When a F vacancy defect in La3Mo4O16F in P-1 is calculated with DFT-HSE06 (remark: further charges may be stable), the (+/0) donor level above the valence band is 4.13 eV and the (+/0) donor level below the conduction band is 0.96 eV. We ran DFT-HSE06 on S-site N in hexagonal yttrium oxysulfide in P-3m1 and found that its (+/0) donor level above the valence band is 0.94 eV, its (+/0) donor level below the conduction band is 3.20 eV, its (0/-) acceptor level above the valence band is 1.52 eV and its (0/-) acceptor level below the conduction band is 2.62 eV. We ran r²SCAN with HSE06 band edges on Cu-site Mg in KCuZrSe3 in Cmcm and found that its (+/0) donor level above the valence band is 1.01 eV and its (+/0) donor level below the conduction band is 0.00 eV. We ran r²SCAN+rVV10 with HSE06 band edges on S-site F in hafnium disulfide in R-3m (on the 6c site with fractional coordinates (0, 0, 0.21)) and found that its (+/0) donor level above the valence band is 1.80 eV and its (+/0) donor level below the conduction band is 0.02 eV. We ran DD-RSH-CAM on a H interstitial in Zn3Te2Se in Cc and found that its (+/-) transition level above the valence band is 1.35 eV and its (+/-) transition level below the conduction band is 1.38 eV. We ran r²SCAN with HSE06 band edges on a H interstitial in lithium oxide in Fm-3m and found that its (+/-) transition level above the valence band is 3.70 eV and its (+/-) transition level below the conduction band is 2.96 eV. We ran DFT-HSE06 on an O vacancy defect in tetragonal double perovskite barium yttrium tantalate (4e site (0, 0, 0.26)) (remark: further charges may be stable) and found that its (2+/+) double donor level above the valence band is 3.51 eV, its (2+/+) double donor level below the conduction band is 1.55 eV, its (+/0) donor level above the valence band is 4.30 eV and its (+/0) donor level below the conduction band is 0.76 eV. We ran DFT-HSE06 on Sb-site C in Sr3SbBO3 in P6_3/mmc and found that its (2+/+) double donor level above the valence band is 0.27 eV, its (2+/+) double donor level below the conduction band is 2.65 eV, its (+/0) donor level above the valence band is 1.10 eV, its (+/0) donor level below the conduction band is 1.83 eV, its (0/-) acceptor level above the valence band is 1.69 eV and its (0/-) acceptor level below the conduction band is 1.24 eV. When Be on In's site in bixbyite In2O3 in Ia-3 is calculated with DFT-r2SCAN (remark: the host may rearrange around Be_In(+1)), the (+/0) donor level above the valence band is 0.24 eV. When Cd-site Tb in CdIn4As4Se in R3m is calculated with DFT-HSE06 (remark: 4f levels left out), the (+/0) donor level above the valence band is 0.43 eV and the (+/0) donor level below the conduction band is 0.00 eV. When Zn-site Cr in ordered Cd0.25Zn0.75Se in Amm2 (4e site (0.5, 0.25, 0.25)) is calculated with r²SCAN+rVV10 with HSE06 band edges, the (+/0) donor level above the valence band is 0.65 eV, the (+/0) donor level below the conduction band is 1.38 eV, the (0/-) acceptor level above the valence band is 1.92 eV and the (0/-) acceptor level below the conduction band is 0.11 eV. We ran DFT-HSE06 on an Al vacancy defect in Ba2CaAl2As4 in C2/m (remark: further charges may be stable) and found that its (0/-) acceptor level above the valence band is 0.04 eV and its (0/-) acceptor level below the conduction band is 0.80 eV.